Computed values

At the HSE06 level, the Cd2MgO3(310) surface (space group Cmc2_1, no. 36) (top layer O, then MgCd2O2, from the bulk band edges) shows an ionization energy of 6.65 eV.
According to r2SCAN, the huntite-type holmium aluminum borate(11-23) surface (top layer O (out of Al2BO), then a half layer of B, Ho, a half layer of O, O, O (out of 3 O), AlBO (out of Al2BO), 2 O, a half layer of O and Al, from the bulk band edges) (remark: 4f levels left out) has an ionization energy of 7.56 eV.
At the r2SCAN+rVV10 level, the (100) surface of HgCd3Te4 (space group P-43m) (ending in Hg (out of HgCd) over 2 Te, from the bulk band edges) shows an ionization energy of 5.23 eV.
According to r2SCAN+U, the MoO6Zr2(01-1) surface (space group P-1, no. 2) (top layer O, then O and Zr2MoO2, from the bulk band edges) has an ionization energy of 6.28 eV.
According to r2SCAN+rVV10, the F8GeSn2(001) surface (space group C2/m, no. 12) (top layer Sn, then F, from the bulk band edges) has an ionization energy of 6.66 eV.
According to HSE06, the (001) facet of zinc orthotitanate (Zn2TiO4) (space group Imma, no. 74) (top layer Zn, then 2 O, from the bulk band edges) has an ionization energy of 6.79 eV.
According to HSE06, the MnSO3·3H2O(001) surface (space group P2_1/c, no. 14) (top layer a half layer of H, then a half layer of H and O, from the bulk band edges) has an ionization energy of 6.27 eV.
According to HSE06, the (100) surface of Ru2HfSi (space group Fm-3m) (ending in half a plane of Ru over HfSi, from the bulk band edges) has an ionization energy of 3.08 eV.
At the r2SCAN level, the LaO4Sr(110) surface (space group Cm, no. 8) (top layer La, then O, from the bulk band edges) shows an ionization energy of 2.64 eV.
According to r2SCAN, the Cu2S5Sr2Zr(31-1) surface (space group C2/m, no. 12) (top layer Cu, then SrS, from the bulk band edges) has an ionization energy of 3.95 eV.
According to HSE06, the (001) surface of K3HSe2O8 (space group C2/c) (ending in half a plane of K over K and 2 O, from the bulk band edges) has an ionization energy of 6.91 eV.
According to r2SCAN, the (10-10) facet of barium dodecahydro-closo-dodecaborate (BaB12H12) (space group P31c, no. 159) (top layer H (out of BH2), then a half layer of H, BH (out of BH2) and BH, from the bulk band edges) has an ionization energy of 7.92 eV.